Q: What does DFT-HSE06 give for Al$_{2}$CsKTe$_{4}$ (space group C2) (remark: doubtful: the cell and its end members may not have kept one structure)?
A: The enthalpy of mixing ΔH$_{mix}$ from the C2/c end members CsAlTe$_{2}$ and KAlTe$_{2}$ is 11.69 meV/atom.